Within DFT-r2SCAN, Si substituting for Co at the B20 CoSi(001)/N-terminated TiN(111) coincidence interface (substituting on the most compressed Co site, one antisite atom per 1.15 nm², matched at 6:15 surface cells, rotated by 0°, TiN strained by 1.5% and -2.4%) (remark: not checked against measurements; an idealized interface, with no sites tried inside the TiN; may not be fully relaxed; the host has moments that may be an artifact; the interface was relaxed in a higher electronic state; the antisite atom relaxes over 1 Å off that site) is found to have an E$_{seg}$ relative to a substitutional site in bulk CoSi (negative if bound) of -2.15 eV.

Within DFT-r2SCAN, aluminum substituting for cobalt at the B20 CoSi(001)–O-terminated α-quartz SiO$_2$(0001) coincidence interface (solute on the most open Co site, one per 1.54 nm², 8:7 cell match, 0° rotation, SiO$_2$ strain 2.9% and 1.8%) (remark: not checked against measurements; an idealized interface, with no sites tried inside the SiO2; the partner has distorted; the host has moments that may be an artifact; the interface was relaxed in a higher electronic state) is found to have an E$_{seg}$ relative to a substitutional site in bulk CoSi (negative if bound) of -2.37 eV.

Co substituting for Si at the coincidence interface of B20 CoSi(001) with Ta-terminated WC-type TaN(0001) (Si-site antisite 1.3 Å from the interface, one per 1.54 nm², 8:21 cell match, 0° rotation, TaN strain -0.5% and -1.5%) was studied in DFT-r2SCAN (remark: not checked against measurements; an idealized interface, with no sites tried inside the TaN; the host has moments that may be an artifact; the interface was relaxed in a higher electronic state), where its E$_{seg}$ relative to a substitutional site in bulk CoSi (negative if bound) equals -0.92 eV.

Within r2SCAN+rVV10, Co substituting for Si at the coincidence interface of B20 CoSi(001) with two sheets of graphene (4:15 surface-cell matching with a 15° twist, graphene strained in plane by 0.8% and -3%, one antisite per 0.77 nm²) (remark: not checked against measurements; an idealized interface, with no sites tried inside the graphene; the host has moments that may be an artifact; the interface was relaxed in a higher electronic state) is found to have a min E$_{seg}$ vs. substitutional solute in bulk CoSi (E$_{seg}$ < 0: segregation favored) of -0.48 eV.